crystal	symmetry	theory	result
Ni2TeSe	Cm	r²SCAN	density of states at the Fermi level with spin-orbit coupling 0.62 per eV per atom
tetragonal Ca₂Ir₃PtGa₄	P4̄m2, No. 115	r²SCAN	occupation n_5d per Ir atom 8.3; occupied Ir 5d band centre relative to EF -2.53 eV; occupation n_5d per Pt atom 9.0; occupied Pt 5d band centre relative to EF -3.64 eV; occupation n_4s per Ga atom 1.2; occupied Ga 4s band centre relative to EF -7.06 eV
VNi15Ge4	P4/mmm	r²SCAN	D(EF) 0.26 per eV per atom
monoclinic RbTlGe₂Cl₆	C2/c, No. 15	r2SCAN+rVV10	average QTAIM atomic volume of Rb 26.5 Å^3; average QTAIM atomic volume of Tl 34.6 Å^3; average QTAIM atomic volume of Ge 23.9 Å^3; average QTAIM atomic volume of Cl 32.0 Å^3
rhombohedral Ca₂NF	R3m, No. 160	r2SCAN shifted to the HSE06 gap	direct-transition absorption onset at α = 1 × 10⁴ cm⁻¹ 2.90 eV; computed absorption onset energy minus bandgap 0.05 eV; direct-transition absorption onset at α = 10 × 10⁴ cm⁻¹ 3.60 eV; direct optical absorption coefficient α at λ = 589 nm 0.00 per μm; ideal solar cell efficiency for a 0.5 μm thick absorber with direct absorption only 5.5 %
rhombohedral Ba₃Fe(BO₃)₃	R3̄, No. 148	r2SCAN+U	computed band gap 2.60 eV
orthorhombic Fr₅Am₂S₄ICl₈	Immm, No. 71	r2SCAN+rVV10	net magnetization 0.00 μB per atom
tetragonal TaNb₁₄Ga	P4/mmm, No. 123	r²SCAN	ε2 at 3 eV excluding the intraband (Drude) term 18; ε2 at 5 eV excluding the intraband (Drude) term 18
tetragonal Ta₄FeB	P4/mcc, No. 124	r²SCAN	ρλ along the worst axis 38.5 ×10⁻¹⁶ Ω m²
YZr2Ga4	I4/mmm	r²SCAN	unscreened Drude plasma energy 3.90 eV; smallest principal Drude plasma energy ħω_p 3.22 eV; lowest plasmon frequency 14.79 eV; solar absorptance at zero transmittance 47 %; VLT (10 nm film) 27 %; bandwidth of hyperbolic dispersion 0.00 eV
Sr3In4Bi4	Immm	r2SCAN+rVV10	wavelength of the reflectance dip 700 nm; reflectance R(λ_dip) 51 %
tetragonal YAgF₄	I4₁md, No. 109	r²SCAN	Y–F nearest-neighbor distance 2.12 angstrom; Ag–F nearest-neighbor distance 2.25 angstrom
tetragonal La₃Mn₂Si₂N₃	I4/mmm, No. 139	r²SCAN	plasma frequency ωp 1.31 eV; r.m.s. Fermi speed 2.39 ×10⁵ m/s; product of resistivity and mean free path 79.2 ×10⁻¹⁶ Ω m²; lowest free-carrier plasma energy 0.69 eV; largest principal value of ωp 1.53 eV; product of resistivity and electron mean free path along the most favourable axis 58.9 ×10⁻¹⁶ Ω m²
triclinic Ca₂PbSi₃O₉	P1̄, No. 2	r²SCAN	C45 -2.0 GPa; C46 -4.2 GPa; C56 -4.1 GPa
monoclinic HfZr₆In₅	P2/m, No. 10	r²SCAN	unscreened Drude plasma energy 2.27 eV; smallest principal Drude plasma energy ħω_p 1.99 eV; lowest plasmon frequency 14.40 eV; solar absorptance at zero transmittance 43 %; VLT (10 nm film) 26 %; bandwidth of hyperbolic dispersion 0.00 eV
orthorhombic PdCr₂O₆	Pnnm, No. 58	r2SCAN+U	AFM–PM transition temperature TN 102 K; mean-field ordering temperature 170 K; Weiss temperature θW 138 K; spin-wave bandwidth 86 meV; fastest spin-wave speed 5.4 km s⁻¹; smallest spin wave velocity 1.7 km s⁻¹
orthorhombic Ca₃MnN₄	Pmn2₁, No. 31	r²SCAN	D(EF) 0.33 per eV per atom
tetragonal Mg₂Rh₃In	P4/mmm, No. 123	r²SCAN	unscreened Drude plasma energy 5.92 eV; smallest principal Drude plasma energy ħω_p 5.47 eV; lowest plasmon frequency 15.43 eV; plasmonic figure of merit −ε′/ε″ at 633 nm 0.25; solar absorptance at zero transmittance 38 %; VLT (10 nm film) 30 %
hexagonal LiZnSb	P6₃mc, No. 186	r²SCAN	formation energy from the elements -0.45 eV per atom
rhombohedral CaLa₂Ag₉	R3̄m, No. 166	r²SCAN	occupation n_5d per La atom 2.4; occupied La 5d band centre relative to EF -2.05 eV; occupation n_4f per La atom 0.2; occupied La 4f band centre relative to EF -1.88 eV; occupation n_4d per Ag atom 9.8; occupied Ag 4d band centre relative to EF -4.99 eV
orthorhombic Mg₆Pd₅Sb	Immm, No. 71	r²SCAN	principal component of the electric field gradient at the antimony site 7.66 ×10²¹ V/m²; Sb-site field-gradient asymmetry parameter 0.47; unsigned quadrupole coupling constant (QCC) of Sb 101 MHz; highest Sb NQR frequency 29.0 MHz
rhombohedral SrNbF₆	R3̄m, No. 166	HSE06	maximum absolute site-projected moment within Nb spheres 0.50 μ_B
orthorhombic Sr₂NiPd₂	Immm, No. 71	r²SCAN	ρλ along the worst axis 41.5 ×10⁻¹⁶ Ω m²
monoclinic Ca₃Cr₂Si₄O₁₄	C2/c, No. 15	r2SCAN+U shifted to the HSE06 gap	n (λ = 589 nm, E at 17° to a) 1.75; index of refraction along b at a wavelength of 589 nm 1.76; n at 589 nm along the indicatrix axis 17° from the crystallographic c axis 1.79